First-principles data

| Crystal | Functional | Result |
|---|---|---|
| the (32-51) twin boundary in hcp Hf | r²SCAN | minimum Hf-Hf internuclear distance 2.80 Å |
| the (100) twin boundary in monoclinic HfO2 | r²SCAN | distance of closest approach between Hf atoms 3.30 Å; Hf-O distance of closest approach 2.04 Å; distance of closest approach between O atoms 2.52 Å |
| Σ5 (210)[001] symmetric tilt grain boundary in rock-salt HfN | r²SCAN | minimum Hf-Hf internuclear distance 2.87 Å; smallest distance between an hafnium atom and any nitrogen atom 2.15 Å; minimum N-N internuclear distance 2.82 Å |